With r2SCAN, we obtain for In2AlP3 (P63mc) a volumetric mass density of 4.042 g cm⁻³, a mean nearest-neighbour (NN) spacing of 2.460 Å, a lattice parameter a of 4.063 Å, a length of lattice vector c of 20.09 Å and an average of the 4 shortest interatomic distances from the P site of 2.497 Å.